DFT results

We ran r²SCAN+rVV10 with HSE06 band edges on P-3m1 Ge2Sb2Te5(0001) on Pmn21 Cu3AsS4(010) and found that its VBO (Ge2Sb2Te5 relative to Cu3AsS4) is 0.783 eV and its CBO (Ge2Sb2Te5 relative to Cu3AsS4) is 0.146 eV.
When C2/m In2Ge2O7(010) on R-3 MgPdF6(21-3-2) is calculated with r²SCAN+rVV10 with HSE06 band edges, the VBO (In2Ge2O7 relative to MgPdF6) is 2.38 eV and the CBO (In2Ge2O7 relative to MgPdF6) is 2.02 eV.
We ran r²SCAN+rVV10 with HSE06 band edges on P-43m Cu3TaS4(100) on P42/nmc ZrO2(001) and found that its VBO (Cu3TaS4 relative to ZrO2) is 3.59 eV and its CBO (Cu3TaS4 relative to ZrO2) is 0.742 eV.
When P63/mmc InSe(0001) on P63/mmc MoTe2(0001), fit 2 is calculated with r²SCAN+rVV10 with HSE06 band edges, the VBO (InSe relative to MoTe2) is -0.471 eV and the CBO (InSe relative to MoTe2) is -0.558 eV.
When P63/mmc MoSe2(0001) on Fm-3m PbS(100) is calculated with r²SCAN+rVV10 with HSE06 band edges, the VBO (MoSe2 relative to PbS) is -0.881 eV and the CBO (MoSe2 relative to PbS) is 0.0771 eV.
We ran r²SCAN+rVV10 with HSE06 band edges on I-42d CaGeN2(110) on P21/m ZrSe3(001) and found that its VBO (CaGeN2 relative to ZrSe3) is 0.255 eV and its CBO (CaGeN2 relative to ZrSe3) is 3.32 eV.
We ran r²SCAN+rVV10 with HSE06 band edges on F-43m GaSb(110) on I-43d Th3P4(110) and found that its VBO (GaSb relative to Th3P4) is 0.728 eV and its CBO (GaSb relative to Th3P4) is 0.796 eV.
We ran r²SCAN+rVV10 with HSE06 band edges on R-3m LaCuO2(01-12) on P21/c ZrO2(111) and found that its VBO (LaCuO2 relative to ZrO2) is 1.30 eV and its CBO (LaCuO2 relative to ZrO2) is -0.0813 eV.